Computed values

When the Be–Xe pair (neutral atoms, isolated) (lowest electronic state identified) is calculated with scalar-relativistic r2SCAN, the ε_HOMO(R = 0.125 Å) is -2.17 eV, the ε_HOMO(R = 0.15 Å) is -2.38 eV, the ε_HOMO(R = 0.2 Å) is -1.13 eV, the ε_HOMO(R = 0.25 Å) is -1.43 eV, the ε_HOMO(R = 0.3 Å) is -1.31 eV and the ε_HOMO(R = 0.35 Å) is -2.50 eV.
When interstitial O at an asymmetric Σ33 GB in bcc Mo, 33.6° (-2 -13 5)/(-3 -3 2) (site ranked 86 of 90 by stability with a machine-learned interatomic potential (1 = most stable), 0.72 solute atoms/nm²) is calculated with RPBE (remark: not checked against measurements), the E_seg relative to the most stable site in bulk Mo (negative if bound) is -0.52 eV.
When the reaction Al(acac)3* → Al vacancy + Al(acac)3(g) at a top Al atom (originally bonded to 4 F and 2 O) on amorphous AlOF (1.39 nm² cell of a rebuilt version of the surface) is calculated with RPBE//r2SCAN+rVV10 (remark: not checked against measurements; a state may be metastable; crowded by its periodic images; one site of one small amorphous model), the desorption energy of the volatile etch product is -0.44 eV.
We ran PBEsol on HSE06 geometries on an oxygen–gallium divacancy (V_{O}–V_{Ga}) in IGZO (P2/m) (Ga and Zn ordered in rows, charge 0, spin 1/2, on the O site with 2 Ga and 2 Zn at a mean 1.99 Å, about C1 symmetry, nucleus: Zn with 4 O at 1.91 to 2.00 Å, 2.34 Å from the atom with the most spin) (remark: the isotropic part lacks core polarization) and found that its a_iso(⁶⁷Zn) is -18.8 MHz and its ⁶⁷Zn dipolar hyperfine coupling T (A∥ = a_iso + 2T) is 5.35 MHz.
We ran one-shot HSE06 on r2SCAN+rVV10 orbitals and geometries on a free-standing (011) film of 8 cation layers cut from polar orthorhombic (Pca21) HfO2 (polar axis c, with 1 × (O replaced by N on the positive face and O replaced by F on the negative face) per 37 Å² cell) (remark: not checked against measurements; the k-mesh can miss a band edge) and found that its electron affinity (EA) based on the bulk conduction band edge, on the face with positive polarisation charge is 0.94 eV and its E_vac − E_CBM(bulk) at the negative polar face is 1.12 eV.
We ran rev-vdW-DF2 on the decomposition of adsorbed Ta(CH3)2Cl2 to adsorbed Ta(CH3)2Cl and adsorbed Cl on the nitrogen-terminated (10-11) face of ε-TaN (remark: this method puts whole depositions too far uphill) and found that its reaction energy at infinite separation of the adsorbed species is -0.80 eV.
We ran HISS on oxygen-site fluorine (F_{O}) in alpha-quartz silica (P3221) (total spin moment of 1 μB in the 0 charge state and 0 μB in the -1 charge state, with a metastable structure in the 0 charge state) (remark: one charge is never the lowest (negative U); it has rearranged away from the named sites; such values missed their lab check) and found that its ΔE_rel at q = 0, initial geometry q = -1 is 3.04 eV and its ΔE_rel at q = -1, initial geometry q = 0 is 3.25 eV.
We ran r2SCAN+rVV10 on polar orthorhombic (Pca2_1) ZrO2, Mo on 6.25% of cation sites, compensating cation vacancies on 3.12% of cation sites (fully relaxed Zr29Mo2O64 supercell, one special quasi-random structure) and found that its unit-cell volume per cation site is 33.72 Å3 and its mean polar displacement of the anions from their fluorite sites is 0.294 angstrom.
We ran B3LYP-D4/C-PCM on the intermediate in the aqueous cleavage of the Si-H bond of SiH(SiH3)2-H (a cluster model of silicon) by F⁻ (2 further explicit waters, etchant at 1 mol/L, associative path; at this point: adduct) and found that its Si–H(leaving group) distance is 1.569 angstrom, its Si–F distance to the incoming group is 1.931 angstrom and its angle θ between the newly formed bond and the bond to the leaving group (LG) is 178 °.
We ran rev-vdW-DF2 on SiCl2(CH3)2 adsorbed on the Ru(0001) surface and found that its shortest Cl-Ru distance (adsorbate Cl, surface Ru) is 2.62 angstrom, its largest C-Si bond length inside the adsorbate is 1.86 angstrom and its Si-Cl bond length of the adsorbed species is 2.10 angstrom.
We ran r2SCAN+rVV10 on tungsten and found that its relaxed volume difference with respect to the rev-vdW-DF2 value is -1.0 %.
When a Ga atom (bonded to 5 O at 1.90 to 1.99 Å) in a-In–Ga–Zn–O with cation ratio In:Ga:Zn = 1:4:1 (quenched sample no. 2, free of defects) is calculated with HSE06 on r2SCAN geometries (remark: such values missed their lab check; a learned potential made the glass), the ⁷¹Ga QCC (C_Q) is 21.5 MHz.
When Al(CH2CHCH2)(CH3) adsorbed on Al/Ir-terminated IrAl(110) is calculated with r2SCAN+rVV10//rev-vdW-DF2 (remark: the same calculation in rev-vdW-DF2 missed its lab check), the formation energy E_f with respect to solid aluminum and gaseous CH4 and H2 is 1.23 eV.
When the formation of CCC* and adsorbed atomic carbon from CCCC* on Ru/Si-terminated RuSi(110) (structure type CsCl) is calculated with r2SCAN+rVV10//rev-vdW-DF2 (remark: not checked against measurements; the surface itself rearranges), the reaction energy at infinite separation of the adsorbed species is -0.09 eV.
We ran r2SCAN+rVV10 on a surface O atom (bonded to 3 Al; accepting an H bond from O; 2.9 Å below the adsorbate-free surface's top heavy atom) beside intact adsorbed AlHMe2 on a-Al2O3 functionalized with OH at 7.2 groups/nm² (surface coverage 0.90 nm⁻²) (remark: one small patch, and a learned potential made the glass; the surface is metastable, as it has a lower form; a bond of the surface opens) and found that its shortest O–Al bond is 1.77 angstrom, its largest bonded O–Al distance is 1.92 angstrom and its length of the hydrogen bond accepted from oxygen, measured between H and the acceptor is 1.64 angstrom.
We ran RPBE//r2SCAN+rVV10 on the reaction AsH3(g) → AsH2* + H* (dissociative adsorption; AsH2 goes to the Si atom and H to the C atom) at the two atoms of one dimer (bare Si and bare C) on clean Si(001)-2×1 (2.36 nm² cell) (remark: not checked against measurements) and found that its precursor-state adsorption energy before reaction (negative = bound) is -0.19 eV and its overall reaction energy, from the separated reactants to the product is -2.02 eV.
When the second transition state in the aqueous cleavage of the Si-O bond of Si(OH)3-OH by HF (no further explicit waters, etchant at 1 mol/L, associative path; at this point: Si-O breaks) is calculated with ωB97M-V/SMD//B3LYP-D4, the Wiberg bond order between the central Si and the leaving O is 0.23, the IAO atomic charge at the Si centre is 1.96 e and the IAO partial charge of the leaving oxygen atom is -0.71 e.
We ran rev-vdW-DF2 on Rh(CH2CHCH2)3(a) → Rh(CH2CHCH2)2(CH2CHCH)(a) + H(a) on the Rh(111) surface with a preadsorbed hydrogen density of 5.1 atoms/nm² (slab cell with a surface area of 1.57 nm²) and found that its C-H bond length in the transition state (breaking bond) is 1.56 angstrom, its abs(ν_imag) at the TS, rigid slab is 824 cm⁻¹, its Q_ads^TS (Bader, net) is 0.06 e and its zero-point vibrational energy correction to the forward reaction barrier is -0.22 eV.
When the reaction HfCl4 → HfCl3* + Cl* on hydroxylated hexagonal La2O3(0001), with 10.0 OH per nm² (1.20 nm² cell, gas at 10 Pa) is calculated with transition-state theory on ωB97M-V//r2SCAN+rVV10 (remark: r2SCAN+rVV10 missed its lab check on sticking probabilities; includes a rearrangement of the surface; other bonds change too; the slab has a lower form; the surface has many forms, and lower ones may exist), the activation energy for reaction out of the adsorbed state from the Arrhenius equation at 250 °C is 0.73 eV, the log10 of the rate constant from the adsorbed state in s⁻¹ at 250 °C is 5.9 and the lg(rf / s⁻¹) per site, reverse reaction excluded, T = 250 °C is 4.1.
We ran r2SCAN molecular dynamics on the recoil ejection of F from the surface of initially bare TiN(100), then modified (N replaced by 3 F: 1.4 per nm²) (outermost F atom with 1 F-Ti bond to the surface, recoil along the outward surface normal, 0.71 nm² cell, 0 K) (remark: not checked against measurements) and found that its estimated residual outward kinetic energy of F after escape, for a recoil energy of 8.847 eV is 2.62 eV.
When TS2 for cleavage of the Si–Ge bond of the SiGe model cluster Si(GeH3)(OH)2-GeH3 by H3PO4 in water (3 further explicit waters, etchant at 1 mol/L, associative path; at this point: Si-Ge breaks) is calculated with ωB97M-V/SMD//B3LYP-D4, the Wiberg bond order between the central Si and the leaving Ge is 0.23, the IAO atomic charge at the Si centre is 1.46 e and the IAO partial charge of the leaving germanium atom is -0.35 e.
We ran transition-state theory on optB88-vdW//r2SCAN+rVV10 on tricarbonyl(2,3-dimethylbutadiene)ruthenium adsorbed on a full inhibitor layer of butanethiol (bound by BuSH → C4H9S* + ½ H2; 6.1 per nm²), less one molecule per cell, on bare copper(111) (in-plane cell area 1.48 nm²) (remark: not checked against measurements; with estimated vibrations) and found that its common logarithm of k_des in s⁻¹ for the molecularly adsorbed species leaving intact at 150 °C is 10.2, its common logarithm of k_des in s⁻¹ for the molecularly adsorbed species leaving intact at 250 °C is 11.8 and its common logarithm of k_des in s⁻¹ for the molecularly adsorbed species leaving intact at 350 °C is 12.8.
We ran DFT-PBEsol on anatase TiO2 with 2 Al for Ti and 1 O vacancy in 8 formula units (lowest arrangement found, (001) film at +2% biaxial strain, space group P-1, the ideal anatase cell's axes a ≤ b, single domain at 0 K and fixed strain) (remark: the same calculation in r2SCAN+rVV10 missed its lab check) and found that its out-of-plane εr between E = −1 and +1 MV/cm is 16.3, its out-of-plane induced polarization at 1 MV/cm is 1.35 μC/cm² and its capacitive energy density at 1 MV/cm (E ⊥ film plane) is 0.68 J/cm³.
We ran r2SCAN + Kubo-Greenwood on PBEsol geometries on randomly distributed H interstitials in scandium trialuminide (Pm-3m) (concentration of 12.0 per 100 lattice sites, starting from the MLIP-selected site, no lattice vibrations, isotropic average) (remark: not checked against measurements; the interstitials may not be on their most stable site; another site could change it twofold or more) and found that its electrical resistivity in the T → 0 limit is 38.9 μΩ·cm and its specific residual resistivity of the defects ρ0/c is 3.2 μΩ cm per % of sites.
When a rutile cell of 8 TiO2 formula units in which hafnium replaces 1 of the titanium atoms (film with -2% biaxial strain in the (110) plane, C2/m symmetry, ideal rutile frame with a ≤ b, single-domain state at constant strain and 0 K) is calculated with r2SCAN+rVV10 with PBEsol's Born charges and ε∞ (remark: this method missed its lab check; for one orientation of the dopants; undoped rutile TiO2 comes out much too soft), the static relative permittivity εr (lowest principal value) is 76.4, the principal static dielectric constant ε2 (ε1 ≤ ε2 ≤ ε3) is 94.8 and the largest eigenvalue of the static dielectric tensor is 168.
When the product complex of the gas-phase reaction MoOF4 + SiCl(OSiH3)3 → MoOClF3 + SiF(OSiH3)3 (singlet; second reactant: a molecular model of a chloride; surface modeled: silica) is calculated with PBE0-D3(BJ)//ωB97X-D3(BJ) (remark: not checked against measurements), the enthalpy change from the free reactants at 298 K is -74.8 kJ mol⁻¹.
We ran DFT-r2SCAN on an O atom (bonded to 3 Ga; 3.73 Å from the defect) at interstitial H (charge -1; as a hydroxyl; nearest metals Ga at 2.4 Å, Ga at 2.5 Å, In at 2.7 Å, In at 2.7 Å and Ga at 2.7 Å) in amorphous In-Ga mixed oxide with a molar In-to-Ga ratio of 1:1 (remark: not checked against measurements; a learned potential made the glass; metals trap two of the electrons, and in HSE06 such forms are almost never as stable as charge +1; includes a lasting rearrangement of the glass; without the cell's charged background, about 0.2 eV higher per unit of positive charge; with the core hole its sign may differ) and found that its O 1s binding energy shift in the initial-state approximation, relative to the O mean in the pristine film is 0.47 eV and its initial-state oxygen 1s core-electron binding energy minus that of the same atom without the defect is 0.32 eV.
When the intermediate in the aqueous cleavage of the Si-H bond of Si(SiH3)(OH)2-H (a cluster model of silicon) by HF2⁻ (3 further explicit waters, etchant at 1 mol/L, associative path; at this point: adduct) is calculated with ωB97M-V/SMD//B3LYP-D4, the Wiberg bond order between the central Si and the leaving H is 0.86, the IAO atomic charge at the Si centre is 1.26 e, the IAO partial charge of the leaving hydrogen atom is -0.22 e and the Si-F WBO (newly formed bond) is 0.41.
When the etch step F2(g) → F (on a further Si) + F (on a further Si and a further Si), with the surface's Si-Si parted (the first reaction of F2 near the Si-Si back bond of (*Si)SiF3; once the site has reacted with 2 F2) on Si(100)-(2×1), with one F on each dimer atom (1.18 nm² cell) is calculated with transition-state theory on RPBE//r2SCAN+rVV10 (remark: r2SCAN+rVV10 missed its lab check on barriers; a lower path may exist; another bond may react more easily; the saddle may be that of another motion), the log10(rate/s⁻¹) per free site, from the gas at 1 Torr and 25 °C is -4.8, the log10(rate/s⁻¹) per free site, from the gas at 1 Torr and 250 °C is -1.4 and the log10(rate/s⁻¹) per free site, from the gas at 1 Torr and 600 °C is 0.6.
When acetylacetone (enol) adsorbed on a free sheet of graphene (intact molecule, surface coverage 0.77 nm^-2) is calculated with rev-vdW-DF2//r2SCAN+rVV10, the binding energy to the surface (negative if bound) is -0.52 eV.
When gaseous MoClBr4⁻ (triplet, anion of: tetrabromochloromolybdenum) is calculated with ωB97X-D3(BJ), the Mo–Cl distance is 2.257 angstrom, the shortest Mo–Br bond length (central atom to ligand) is 2.405 angstrom, the center-to-ligand d_max(Mo–Br) is 2.520 angstrom, the minimum bond angle θ(Br–Mo–Br) is 90 °, the largest bromine–molybdenum–bromine bond angle is 180 ° and the smallest Br–Mo–Cl bond angle is 90 °.
When a near-interface Si dangling bond backed by three Si, Si2N2O on Si(001) (1.0 Å into the Si from interface 2, total charge 0, reaction: Si-H → H in one of that atom's back bonds) is calculated with DFT-r2SCAN (remark: one path at one site in one model; only H's modes are counted; the same calculation in HSE06 missed its lab check), the zero-point energy correction to the forward activation energy, with hydrogen is -0.062 eV, the ZPE(TS) − ZPE(initial state), D isotope is -0.044 eV, the ΔZPE‡_rev (H) is -0.028 eV, the zero-point correction to the reverse barrier with deuterium is -0.020 eV, the ΔZPE of reaction for H is -0.034 eV and the reaction-energy shift from zero-point motion for ²H is -0.024 eV.